gas-phase reaction MoBr5 + NH3 → MoBr4(NH2) + HBr by ωB97M(2)//PBE0-D3(BJ) (remark: not checked against measurements; the barrier from the reactants' complex may be much higher) -> one-step enthalpic barrier at 298 K, measured from the isolated reactants 42.4 kJ mol⁻¹